{"compound": "B20 NiSi", "space_group": "No. 198", "system": "rhodium-for-silicon substitution (Rh_Si), substitution level 1/16", "method": "DFT-PBEsol", "density of states within about 0.4 eV of the Fermi energy [states/eV per atom]": 0.347}
{"compound": "(110)-oriented CuSScSe surface", "space_group": "No. 12", "system": "10.7 Å thick layer", "method": "DFT-PBEsol", "calculated band-gap energy [eV]": 1.05}
{"compound": "(110)-oriented Ir4RuY5 surface", "space_group": "No. 123", "system": "9.6 Å thick layer", "method": "HSE12s", "WF [eV]": 3.64}
{"compound": "In3Se4", "space_group": "R-3m", "system": "Er substituting for In (6-fold site), 1 in 12", "method": "SevenNet-l3i5 (machine-learned potential)", "remark": "doubtful: it includes the strain energy of another functional's geometry", "energy of substitution [eV]": -3.18}